Formula; System; Functional; Remark; Average ICOHP of intact back bonds to F and O before modification, for surface Al that bonds to 1 added F [eV]; Mean ICOHP of the unbroken Al–F and Al–O backbonds after surface modification (surface Al bound to 1 of the added F atoms) [eV]
a rearranged form of fluorinated α-Al2O3(1-102), with terminal F and bridging F, after replacing 3.3 O per nm² by 2 F each; 1.22 nm² cell; r²SCAN+rVV10; "a rebuilt layer, which a real surface needn't reach; from a provisional projection"; -5.46; -5.10